DFT results

Sr2IrPt3Sn4 [P-4m2] by r2SCAN => colour parameter L* 82, a* value -2, CIELAB yellow-blue coordinate b* 15, colour coordinate C* (CIELAB) 15
SnC5ONH4SCl [P-1] by r²SCAN+rVV10 => calculated direct band gap 2.76 eV, calculated electronic band gap E_g with SOC included 2.69 eV
Zr3NiO (zirconium nickel oxide) [Cmcm] by r2SCAN => calculated E_gap 0.00 eV
CaSn2Te3 [Immm] by r²SCAN+rVV10 => bulk modulus divided by modulus of rigidity 1.67, speed of longitudinal sound waves 3.77 km s⁻¹, transverse acoustic velocity 2.18 km s⁻¹, average sound velocity 2.42 km s⁻¹, characteristic Debye temperature Θ 226 K, glass limit of κ_lat 0.45 W m-1 K-1